{"compound": "N2O* → N2* + O* on Mo(110)", "method": "harmonic transition-state theory on optB88-vdW//rev-vdW-DF2", "remark": "the same calculation in rev-vdW-DF2 missed its lab check on barriers; it probably has a faster way to split; no saddle, as the path falls straight to the products; a reactant or product has no intact minimum", "log10 of the backward rate constant in s⁻¹ (300 °C, per site at unit coverages)": -15.4}
{"compound": "IrCl(CO)3(a) + Zn(C2H5)(a) → Zn(C2H5)Cl(a) + Ir(CO)3(a) on an Ir(111) surface", "method": "harmonic transition-state theory on optB88-vdW//rev-vdW-DF2", "remark": "the same calculation in rev-vdW-DF2 missed its lab check on barriers; a bond is so stretched that an adsorbate may be little more than its pieces; no saddle, and the path may rise further", "log10 of the backward rate constant in s⁻¹ (300 °C, per site at unit coverages)": 12.0}
{"compound": "bond cleavage in O3* to yield O2* and O* on Rh(111) with an acetylacetonate adlayer of 1.9 ligands nm⁻²", "system": "1.57 nm² cell, acac: acetylacetonate", "method": "harmonic transition-state theory on rev-vdW-DF2", "remark": "this method missed its lab check on clean surfaces' barriers; the layer rearranges into a higher form than its reference, and a lower one may exist; no saddle, as the path falls straight to the products; may be too fast, as any rise to the separated fragments isn't counted; a reactant or product has no intact minimum", "log10 of the backward rate constant in s⁻¹ (300 °C, per site at unit coverages)": -7.7}
{"compound": "the reaction B2* → 2 B* on Si-terminated tetragonal MoSi2(112)", "method": "harmonic transition-state theory on r2SCAN+rVV10//rev-vdW-DF2", "remark": "the same calculation in rev-vdW-DF2 missed its lab check on barriers; the surface itself rearranges; an adsorbed atom has sunk below the surface; the barrier may be far too high, as the path may not begin at the reactant's lowest pose; only an estimate, as no saddle converged", "log10 of the backward rate constant in s⁻¹ (300 °C, per site at unit coverages)": 3.7}
{"compound": "CHC* dissociation to C2* + H* on the CoAl(110) surface exposing both Al and Co", "method": "harmonic transition-state theory on rev-vdW-DF2", "remark": "this method missed its lab check on barriers; the program warned about an electronic state", "log10 of the backward rate constant in s⁻¹ (300 °C, per site at unit coverages)": 4.2}
{"compound": "surface reaction Mo(NH2)(CO)(ads) → Mo(NH2)(ads) + CO(ads) on Mo/N-terminated β-Mo2N(001)", "method": "harmonic transition-state theory on rev-vdW-DF2", "remark": "this method missed its lab check on barriers; a lower minimum than the products' lies just after the saddle", "log10 of the backward rate constant in s⁻¹ (300 °C, per site at unit coverages)": 10.7}
{"compound": "reaction Al(CH3)3* → Al(CH3)2* + CH3* on Al/Ni-terminated NiAl(110) precovered with 7.5 Cl per nm²", "system": "0.94 nm² cell", "method": "harmonic transition-state theory on optB88-vdW//rev-vdW-DF2", "remark": "the same calculation in rev-vdW-DF2 missed its lab check on clean surfaces' barriers; the layer rearranges into a higher form than its reference, and a lower one may exist", "log10 of the backward rate constant in s⁻¹ (300 °C, per site at unit coverages)": 1.5}
{"compound": "the reaction Ru(PF3)* → Ru* + PF3* on Ru(0001) precovered with 5.9 P per nm²", "system": "1.02 nm² cell", "method": "harmonic transition-state theory on rev-vdW-DF2", "remark": "this method missed its lab check on clean surfaces' barriers; the surface itself rearranges; an adsorbed state may be short-lived; the barrier may be too low, as DFT didn't follow the whole path", "log10 of the backward rate constant in s⁻¹ (300 °C, per site at unit coverages)": 4.0}
{"compound": "reaction SiH2Cl2* → SiHCl2* + H* on Ni/Si-terminated NiSi(111) precovered with 1.9 acac per nm²", "system": "1.54 nm² cell, acac: acetylacetonate", "method": "harmonic transition-state theory on RPBE//rev-vdW-DF2", "log10 of the backward rate constant in s⁻¹ (300 °C, per site at unit coverages)": 3.3, "log10 of the reaction probability per collision from the gas (300 °C, if the layer doesn't block it)": -8.7}
{"compound": "elementary step *CHNH → *HCN + *H on the Si/Ti-terminated (131) facet of TiSi2 (C54 structure, a < b < c)", "method": "harmonic transition-state theory on rev-vdW-DF2", "remark": "this method missed its lab check on barriers; the surface itself rearranges", "log10 of the backward rate constant in s⁻¹ (300 °C, per site at unit coverages)": 6.9}
{"compound": "*Al(CH3)2 + *CuI → *Al(CH3)2I + *Cu on Al-terminated θ-phase CuAl2(001)", "method": "harmonic transition-state theory on rev-vdW-DF2", "remark": "this method missed its lab check on barriers; the surface itself rearranges", "log10 of the backward rate constant in s⁻¹ (300 °C, per site at unit coverages)": 6.3}
{"compound": "the reaction Ti(CH3CH(CH2)CH3)CpCl2* + H* → TiCpCl2* + CH3CH(CH3)CH3* on Al-terminated γ-TiAl(110)", "method": "harmonic transition-state theory on RPBE//rev-vdW-DF2", "remark": "may include the slab's own magnetism; the barrier may be far too high, as the path may not begin at the reactant's lowest pose", "log10 of the backward rate constant in s⁻¹ (300 °C, per site at unit coverages)": -11.4}